DFT results

With r²SCAN+rVV10 with HSE06 band edges, we obtain for the MoSeS/MoSSe vdW heterojunction (remark: this method failed a lab check: barrier for holes) a hole barrier from the lower sheet into the upper of 0.677 eV.
With r²SCAN+rVV10, we obtain for Fd-3m Si(100) on Pbca ZnAs(010), fit 2 a work of separation of 1.44 J/m², a shortest distance across of 2.35 Å and an interface dipole of 0.293 eV.
With r²SCAN+rVV10 with HSE06 band edges, we obtain for the NiB (010) [Cmcm]/Ga₂O₃ (100) [C2/m] interface (remark: this method failed a lab check: a barrier's change between two metals on one substrate) an electron barrier of 0.581 eV and a hole barrier of 3.59 eV.
Calculations on ML InSe contacted by TaC (100) with r²SCAN+rVV10 yield a unrelaxed work of separation of 0.550 J/m², a spacing of 3.07 Å, a work function of the contact of 3.60 eV and a change of vacuum level on adding the sheet of 0.541 eV.
With r²SCAN+rVV10 with HSE06 band edges, we obtain for a film of NaF (100) [Fm-3m] on KAlF₄ (001) [P4/mbm] a valence offset (film less substrate) of 0.237 eV and a conduction offset (film less substrate) of -0.625 eV.
Calculations on the ZrSe₂/MoTe₂ vdW heterojunction with r²SCAN+rVV10 yield a binding energy of 15.9 meV/Å², a spacing of 3.61 Å and an interface dipole of 0.202 eV.
Calculations on a TiO₂ (101) [I4₁/amd]/CdP₂ (100) [Pna2₁] stack, fit 2 with r²SCAN+rVV10 yield a work of separation of 0.654 J/m², a shortest distance across of 2.27 Å and an interface dipole of 0.294 eV.
Calculations on a film of CaWO₄ (001) [I4₁/a] on CdSe (11-20) [P6₃mc] with r²SCAN+rVV10 with HSE06 band edges yield a valence offset (film less substrate) of -2.81 eV and a conduction offset (film less substrate) of 1.32 eV.
Calculations on In0.3125Al0.6875P0.5Sb0.5/InP on InP(001) with HSE06 with spin–orbit coupling yield an electron barrier from the first layer into the second of -0.588 eV, a hole barrier from the first layer into the second of 0.508 eV, a calculated first layer's gap of 1.46 eV and a calculated second layer's gap of 1.38 eV.
Calculations on Cr (110)/ThO₂ (110) with r²SCAN+rVV10 (remark: this method failed a lab check: a work of adhesion's change between two substrates) yield a contact angle of 120 degrees.
Calculations on a ZnS (110) [F-43m]/BiVO₄ (010) [Pbcn] stack with r²SCAN+rVV10 yield a work of separation of 0.415 J/m², a shortest distance across of 2.04 Å and an interface dipole of 0.312 eV.
With r²SCAN+rVV10 with HSE06 band edges, we obtain for a film of CaS (100) [Fm-3m] on BaWO₄ (001) [I4₁/a] a valence offset (film less substrate) of 2.74 eV and a conduction offset (film less substrate) of -0.0826 eV.
With r²SCAN+rVV10, we obtain for a CaF₂ (110) [Fm-3m]/Bi₂GeO₅ (100) [Cmc2₁] stack a work of separation of 0.620 J/m², a shortest distance across of 2.35 Å and an interface dipole of -1.88 eV.
With r²SCAN+rVV10, we obtain for F-43m CuCl(100) on Pm-3m LaAlO3(100), fit 3 a work of separation of 1.13 J/m², a shortest distance across of 1.90 Å and an interface dipole of 1.48 eV.
Calculations on YNiAl (space group P-62m) with r2SCAN meta-GGA yield a shear modulus of 36 GPa and a Young's modulus of 97 GPa.
Calculations on Ti3TaO (space group Pm-3m) with r2SCAN meta-GGA yield a volume of 14.4 Å³/atom.
Calculations on an In (101) [I4/mmm]/MoO₂ (101) [P4₂/mnm] stack with r²SCAN+rVV10 yield a work of separation of 1.09 J/m² and a shortest distance across of 2.43 Å.
Calculations on the Cd₀.₃₁₂₅Zn₀.₆₈₇₅Se/Cd₀.₇₅Zn₀.₂₅S interface, pseudomorphic on CdS₀.₈₁₂₅Se₀.₁₈₇₅(001) with HSE06 with spin–orbit coupling yield an electron barrier from the first layer into the second of -0.169 eV, a hole barrier from the first layer into the second of 0.513 eV, a calculated first layer's gap of 1.80 eV and a calculated second layer's gap of 2.14 eV.
Calculations on Fm-3m Au(100) on I41/amd ZrSiO4(110) with r²SCAN+rVV10 with HSE06 band edges (remark: this method failed a lab check: a barrier's change between two metals on one substrate) yield an electron barrier of 1.99 eV and a hole barrier of 4.50 eV.
Calculations on a Ti₅Te₄ (100) [I4/m]/ZnTe (110) [F-43m] stack with r²SCAN+rVV10 yield a shortest distance across of 3.34 Å and an interface dipole of 0.00449 eV.
With r²SCAN+rVV10, we obtain for a Ru (0001) [P6₃/mmc]/Li₂Te (111) [Fm-3m] stack (remark: this method failed a lab check: work of separation) a work of separation of 1.11 J/m².
With r²SCAN+rVV10 with HSE06 band edges, we obtain for Co (0001)/KMgF₃ (110) an electron barrier of 3.38 eV.
With r²SCAN+rVV10 with HSE06 band edges, we obtain for Pca21 ZrO2(100) on Cmc21 Si2N2O(110), fit 2 a valence offset (film less substrate) of -1.25 eV and a conduction offset (film less substrate) of -2.40 eV.
With r²SCAN with HSE06 band edges, we obtain for a Rh₂Si contact on ZnS (110) (remark: this method failed a lab check: a barrier's change between two contacts on one III–V crystal; this method failed a lab check: a barrier's change between two nitrides or other such compounds on Si or Ge) an electron barrier of 1.35 eV and a hole barrier of 2.00 eV.
With r²SCAN+rVV10, we obtain for a Ti (10-10) [P6₃/mmc]/BP (100) [F-43m] stack a shortest distance across of 2.16 Å.
With r²SCAN+rVV10, we obtain for a TiN (100) [Fm-3m]/Pr₂O₃ (100) [Ia-3] stack a shortest distance across of 1.78 Å and an interface dipole of -0.232 eV.
Calculations on a NaF (100) [Fm-3m]/MgGeP₂ (110) [I-42d] stack with r²SCAN+rVV10 yield a work of separation of 0.409 J/m², a shortest distance across of 1.94 Å and an interface dipole of -1.66 eV.
Calculations on a Ti (10-11) [P6₃/mmc]/ThOS (001) [P4/nmm] stack with r²SCAN+rVV10 yield a shortest distance across of 2.49 Å and an interface dipole of -0.595 eV.
With r²SCAN+rVV10 with HSE06 band edges, we obtain for a film of Ba₂PdF₆ (100) [Cmce] on BaTiO₃ (100) [P4mm] a valence offset (film less substrate) of 0.267 eV and a conduction offset (film less substrate) of 1.01 eV.
With r²SCAN+rVV10, we obtain for a Zn₂SnO₄ (001) [Imma] [spinel (100)]/BaSnO₃ (110) [Pm-3m] stack, fit 2 a work of separation of 1.45 J/m², a shortest distance across of 2.06 Å and an interface dipole of 0.0536 eV.
Experiment gives FeAl (B2, Pm-3m) a formation enthalpy of -50 kJ/mol. Calculations on B2 FeAl (no spin) with r2SCAN meta-GGA yield a formation energy of -0.07 eV/atom.
With r²SCAN+rVV10, we obtain for Fm-3m NaF(100) on R-3m RbLaSe2(10-14) a work of separation of 0.385 J/m², a shortest distance across of 2.54 Å and an interface dipole of -1.06 eV.